Computed values

formula; case; functional; remark; potential step at an applied field of 2 V/nm [mV]
4-layer stack of BN in Ab Bc Ca Ab stacking; notation starts at the bottom, capitals mark anions, subject to a perpendicular field D/ε0, positive when directed upward, structure kept fixed, step is the potential change from the lower vacuum to the upper, net of the bare applied-field drop; DFT-LDA; not checked against measurements; 2112.7
4-monolayer MoS2 film in the AbA/BcB/CaC/AbA configuration; notation starts at the bottom, capitals mark anions, subject to a perpendicular field D/ε0, positive when directed upward, structure kept fixed, step is the potential change from the lower vacuum to the upper, net of the bare applied-field drop; DFT-LDA; not checked against measurements; 3917.2